Calculated properties

At the HSE06 level, the (100) surface of Mg6AgAl (space group I4/mmm) (6.7 Å film) shows a theoretical band gap of 0.00 eV.
At the HSE06 level, YGaF6 (space group Fm-3m) shows a theoretical band gap of 9.00 eV.
At the PBEsol+DMFT level, SrIrNiSb2 (space group P4/nmm) shows a theoretical band gap of 0.00 eV.
At the HSE06+D3 level, Pb2TiRuO6 (space group Pm) shows a theoretical band gap of 0.57 eV.
According to HSEsol, a (110) surface slab of NbRuRhAl (about 8 Å thick) has a theoretical band gap of 0.00 eV.
At the HSEsol level, the (100) surface plane of HfNb2IrO8 (space group Cmmm) (10.2 Å film) shows a theoretical band gap of 0.00 eV.
According to r2SCAN+rVV10, the (10-10) surface plane of Zr3FeAl3Si2 (space group P-62m) (17.1 Å film) has a theoretical band gap of 0.00 eV.
According to HISS+SOC, ordered Ga0.5Al0.5Sb (space group I-42d) has a theoretical band gap of 1.41 eV.
According to mTASK, the (100) surface plane of ScNi2P2 (space group I4/mmm) (5.6 Å film) has a theoretical band gap of 0.00 eV.
At the r²SCAN level, the (001) surface plane of Mn2Zn5 (space group C2/c) (10.2 Å film) (remark: not the ground state) shows a theoretical band gap of 0.00 eV.
At the WC level, the (010) surface of Ti5MoC6 (space group C2/m) (13.7 Å film) shows a theoretical band gap of 0.00 eV.
According to PBEsol, the (110) surface plane of ordered Cs0.2Rb0.8Br (space group I4/mmm) (6.9 Å film) has a theoretical band gap of 4.24 eV.
According to r²SCAN, a (11-20) surface slab of LaIrZn (about 11 Å thick, with Ru for the outermost Ir) has a theoretical band gap of 0.00 eV.
According to r2SCAN-L, TiBi4 (space group C2/c) has a theoretical band gap of 0.00 eV.
According to HSEsol, the (11-20) surface plane of PtPd3 (space group P-6m2) (8.2 Å film) has a theoretical band gap of 0.00 eV.
According to r²SCAN, the (110) surface of CrRuIrGa (space group F-43m) (4.2 Å film) (remark: not the ground state; doubtful) has a theoretical band gap of 0.00 eV.